Calculated properties

In$_2$Ga$_4$Te$_3$SSe$_2$ (Cm) / r2SCAN+rVV10+SOC / energy of mixing from InGa2Te2Se and InGa2S2Se in the Cm structure 17.23 meV/atom